Computed values

- intermetallic TiCu2Al [#99], neutral Ti vacancy (site 3 of 3), 48-atom cell, from the pure elements: r2SCAN+D3(BJ) ΔEf 3.37 eV
- CuBC4N4 [P-43m], W substituting for Cu, 1 in 4: r2SCAN+rVV10 total spin magnetic moment of the cell 1 Bohr magnetons, maximum spin magnetic moment on a single atom 0.139 Bohr magnetons